Computed values

r²SCAN predicts that CuAu-ordered In0.5Ga0.5Sb has a density of 5.553 g/cm^3, an average distance from each atom to its closest neighbor of 2.719 Å, a lattice parameter a of 4.482 Å, a c lattice constant of 6.373 Å and a min. NN distance for Ga of 2.688 Å. r²SCAN gives Hg4Zn2Se5Te (P3m1) a density of 7.125 g/cm^3, an average distance from each atom to its closest neighbor of 2.607 Å, a lattice parameter a of 4.283 Å and an average nearest-neighbor distance at the 4-coordinate Hg site of 2.684 Å. r²SCAN gives Mg2CoAl (P63/mmc) a density of 3.394 g/cm^3, an average distance from each atom to its closest neighbor of 2.617 Å, a lattice parameter a of 4.210 Å, a c lattice constant of 8.577 Å and an average nearest-neighbor distance at the 11-coordinate Co site of 2.722 Å. PBEsol gives TaFe3 (Fm-3m) a density of 11.75 g/cm^3, an average distance from each atom to its closest neighbor of 2.519 Å, a lattice parameter a of 5.818 Å and an average nearest-neighbor distance at the 12-coordinate Fe site of 2.649 Å. r²SCAN predicts that TiTaO4 (Cmc21) has a density of 6.531 g/cm^3, an average distance from each atom to its closest neighbor of 1.921 Å, a lattice parameter a of 3.688 Å, a cell parameter along the b axis of 15.78 Å, a c lattice constant of 5.118 Å and an average nearest-neighbor distance at the 9-coordinate Ti site of 2.435 Å. r²SCAN predicts that Zr3Ru2Si4 (C2/m) has a density of 6.603 g/cm^3, an average distance from each atom to its closest neighbor of 2.484 Å, a lattice parameter a of 10.17 Å, a cell parameter along the b axis of 4.019 Å, a c lattice constant of 7.714 Å and a conventional unit cell angle β of 110.3 degrees. PBEsol gives CdZn2Bi2 (P-3m1) a density of 8.677 g/cm^3, an average distance from each atom to its closest neighbor of 2.844 Å, a lattice parameter a of 4.355 Å, a c lattice constant of 7.702 Å and an average nearest-neighbor distance at the 6-coordinate Cd site of 3.090 Å. r²SCAN gives ZrRhPdAg (Pmmm) a density of 10.40 g/cm^3, an average distance from each atom to its closest neighbor of 2.755 Å, a lattice parameter a of 3.727 Å, a cell parameter along the b axis of 4.059 Å, a c lattice constant of 4.309 Å and an average nearest-neighbor distance at the 12-coordinate Ag site of 2.855 Å. HSE06 gives Sn2Cd3Se4Te (Imm2) a density of 5.043 g/cm^3, an average distance from each atom to its closest neighbor of 2.759 Å, a lattice parameter a of 4.399 Å, a cell parameter along the b axis of 4.524 Å, a c lattice constant of 33.69 Å and an average nearest-neighbor distance at the 4-coordinate Sn site of 2.944 Å. PBEsol gives NaCrS2 (P-3m1) a density of 3.302 g/cm^3, an average distance from each atom to its closest neighbor of 2.509 Å, a lattice parameter a of 3.520 Å, a c lattice constant of 6.520 Å and an average nearest-neighbor distance at the 3-coordinate S site of 2.399 Å. In the lab, NaCrS2 (caswellsilverite, R-3m) shows a density of 3.3 g/cm³ (calculated from cell, X-ray). HSE06 predicts that Ba4GeTeIBr (Imma) (Imma order with 50% unlike pairs) has a density of 4.598 g/cm^3, an average distance from each atom to its closest neighbor of 3.368 Å, a lattice parameter a of 9.830 Å, a cell parameter along the b axis of 10.02 Å and a c lattice constant of 14.03 Å. r²SCAN predicts that Ru3Ir (Immm) has a density of 14.35 g/cm^3, an average distance from each atom to its closest neighbor of 2.562 Å, a lattice parameter a of 2.695 Å, a cell parameter along the b axis of 4.510 Å, a c lattice constant of 9.434 Å and a mean distance between the Ru site and its first-shell neighbors of 2.794 Å. r²SCAN gives VRu3 (I4/mmm) a density of 10.87 g/cm^3, an average distance from each atom to its closest neighbor of 2.661 Å, a lattice parameter a of 3.763 Å, a c lattice constant of 7.641 Å and an average nearest-neighbor distance at the 12-coordinate Ru site of 2.674 Å. r²SCAN predicts that HfGaS2 (R-3m) has a density of 5.546 g/cm^3, an average distance from each atom to its closest neighbor of 2.604 Å, a lattice parameter a of 3.533 Å, a c lattice constant of 25.95 Å and an average nearest-neighbor distance at the 2-coordinate Ga site of 2.830 Å. r²SCAN gives ordered GaTe0.5S0.5 (P4/mmm) a density of 5.705 g/cm^3, an average distance from each atom to its closest neighbor of 2.777 Å, a lattice parameter a of 3.959 Å, a c lattice constant of 5.553 Å and an average nearest-neighbor distance at the 6-coordinate Ga site of 2.792 Å. r²SCAN gives Fe3Sn (Pm-3n) a density of 8.397 g/cm^3, an average distance from each atom to its closest neighbor of 2.490 Å, a lattice parameter a of 4.838 Å and an average nearest-neighbor distance at the 14-coordinate Fe site of 2.811 Å.